Q: What does ωB97M-V//ωB97X-D3(BJ) give for the gas-phase dissociative ionization e⁻ + GaCl3(py) → GaCl2(py)⁺ + Cl + 2 e⁻ (py: pyridine) (remark: not checked against measurements)?
A: The thermochemical threshold Eth(0 K) is 10.52 eV.

Task: estimate the B3LYP-D4/C-PCM result for the third TS of aqueous Si–N bond scission by HCl in SiF3-N(SiH3)2 (a molecular model of silicon nitride) (3 further explicit waters, etchant at 1 mol/L, its parts already together, associative path; at this point: H transfer).
Answer: distance between the central Si and the leaving N 1.791 Å and imaginary frequency magnitude 670 cm⁻¹

Q: What does LAK on r²SCAN geometries give for an O atom (bonded to 1 In, 2 Ga and 1 Zn; 3.45 Å from the defect) at an O vacancy holding one H (charge -1; as H on metal; the missing O was bonded to 1 Ga and 3 Zn; nearest metals Zn at 1.7 Å, Zn at 1.8 Å, Zn at 2.3 Å, Ga at 2.8 Å and In at 3.5 Å) in amorphous In-Ga-Zn oxide (In:Ga:Zn = 1:2:1) (remark: such values missed their lab check; a learned potential made the glass; metals trap two of the electrons, and in HSE06 such forms are almost never as stable as charge +1; the sign means little, as η is near 1)?
A: The C_Q(¹⁷O) is -1.32 MHz.

Task: estimate the DFT (LDA) result for layered hexagonal (held flat) ZnO with Cd on 4.17% of the cation sites (stress-free, one quasi-random Zn46Cd2O48 cell) (remark: not checked against measurements).
Answer: energy relative to the wurtzite phase 123.3 meV per formula unit

Task: estimate the r²SCAN+rVV10 result for the reaction O-[C3H9Si]* + HfCp2Cl2 → O-Hf(C5H5)2Cl* + [C3H9Si]Cl (HfCp2Cl2 = dichlorobis(cyclopentadienyl)hafnium) at a full inhibitor layer of (dimethylamino)trimethylsilane (bound by SiMe3(NMe2) + H* → SiC3H9* + C2H7N; 2.5 per nm²) on amorphous HfO2 with 6.7 OH per nm² (1.19 nm² cell) (remark: an unconfirmed saddle; one patch of a glass that a learned potential made).
Answer: reacting Si–Cl bond distance at the saddle point 2.52 Å, reacting Hf–O bond distance at the saddle point 2.67 Å, reacting Si–O bond distance at the saddle point 1.94 Å and reacting Hf–Cl bond distance at the saddle point 2.53 Å

Task: estimate the rev-vdW-DF2 result for a single Mg_Si defect 1.9 Å beneath the Si-terminated NbSi2(10-12) surface.
Answer: vertical offset of Mg above the highest atoms of the clean substrate -1.93 Å, off-site displacement of Mg 0.05 Å, r(Mg–nearest Si) 2.62 Å, r(Mg–nearest Nb) 2.70 Å, atoms-in-molecules (AIM) charge of magnesium 1.44 e and greatest distance moved by a host atom 0.25 Å

Q: What does PBE0-D3(BJ)//ωB97X-D3(BJ) give for the gas-phase dissociative ionization e⁻ + Me2C=CH2 → CH3C(CH)CH3⁺ (rearranged) + H + 2 e⁻ (parent molecule: isobutene)?
A: The thermochemical threshold Eth(0 K) is 11.69 eV.

Task: estimate the DFT (r2SCAN) result for polar Pca2₁ ZrO2 containing Be on 3.12% of cation sites together with compensating O-site vacancies on 1.56% of O sites ((001) film, biaxial strain ε = +2%, one quasi-random cation arrangement in a Zr31BeO63 cell) (remark: not checked against measurements).
Answer: calculated E_gap (counting any defect levels) 4.14 eV

Q: What does transition-state theory on optB88-vdW//r²SCAN+rVV10 give for the reaction MoOCl4 → MoOCl3* + Cl* at a full inhibitor layer of butanethiol (bound by BuSH → C4H9S* + ½ H2; 5.6 per nm²) on clean TiN(100) surface (1.78 nm² slab cell, gas phase at 10 Pa) (remark: not checked against measurements; from a constrained structure, not a true saddle; its electronic state is in doubt; other bonds change too; the adsorbed precursor is ionized, so this holds only at about one per cell; the inhibitors move aside, over an unknown barrier; the product can fall back, so it assumes a further step that takes 1 s; the reference layer relaxed to a lower form; with estimated vibrations)?
A: The log10(r_net / s⁻¹) per site at 250 °C, competing reactions neglected is -16.9, the log10(r_net / s⁻¹) per site at 400 °C, competing reactions neglected is -16.2 and the log10(r_net / s⁻¹) per site at 550 °C, competing reactions neglected is -15.9.

Task: estimate the ωB97X-D3(BJ) result for gaseous SiOBr2⁺ (doublet, cation of: dibromooxosilicon).
Answer: interatomic distance d(Si-O) 1.617 Å, Si(center)–Br(ligand) distance 2.090 Å, bond angle ∠(Br–Si–Br) 128 deg and Br–Si–O interatomic angle 116 deg

Task: estimate the PBEsol on r²SCAN+rVV10 geometries result for an M-phase (P21/c) ZrO2 (-111) film with 6 layers of metal ions and vacuum on both sides (double-sided H2O adsorption, 2 per side per 44 Å² cell) (remark: the same calculation in r2SCAN+rVV10 missed its lab check).
Answer: E_surf (mean of both faces, relative to the crystal and free H2O at 0 K) 0.17 J/m2 and reaction energy per H2O taken up by the bare film (negative if exothermic) -1.266 eV

Task: estimate the rev-vdW-DF2//r²SCAN+rVV10 result for the etch step (*Si)SiCl3 + Cl2(g) → *SiCl + SiCl4(g) (Cl2 breaking the last Si-Si back bond; once the site has reacted with 2 Cl2) on Si0.5Ge0.5(100)-(2×1), with one Cl on each dimer atom (1.22 nm² cell) (remark: not checked against measurements; includes the strain of a crowded layer; one random arrangement of the alloy).
Answer: reaction energy from the separated reactants to the separated products -4.17 eV

Q: What does r²SCAN+rVV10 give for wz-GaN:Ca,Si with 16.7% Ca and 16.7% Si as percentages of all cation sites ((0001) film, biaxial strain ε = -2%, one quasi-random cation arrangement in a Ga32Ca8Si8N48 cell)?
A: The effective coordination of N atoms is 3.3 and the mean bond length around N is 1.890 Å.

Q: What does r²SCAN + T-matrix and Boltzmann transport give for P on the Ga site (P_{Ga}) in corundum-type gallium oxide (N_defect = 1e20 cm^-3, charge state +2, free-carrier scattering omitted) (remark: this method missed its lab check on dopants that give free carriers; the defect's scattering is probably a little low)?
A: The κ_lat perpendicular to c at 300 K is 14.7 W/(m·K) and the κL ∥ c at 300 K is 15.6 W/(m·K).

Task: estimate the rev-vdW-DF2//r²SCAN+rVV10 result for the Si2Cl6 adsorption complex on OH-covered amorphous SiO2, with 4.1 OH groups/nm² (molecularly adsorbed at 0.69 per nm²) (remark: the same calculation in r2SCAN+rVV10 missed its lab check; one small patch, and a learned potential made the glass; the surface is metastable, as it has a lower form).
Answer: E_ads (negative for stable adsorption) -0.70 eV

Task: estimate the ωB97M-V//ωB97X-D3(BJ) result for the gas-phase dissociation Co(MeCp)(CO)⁺ → Co(MeCp) + CO⁺ (remark: not checked against measurements; a ground state's spin is unsure).
Answer: ΔE_diss(0 K) 8.98 eV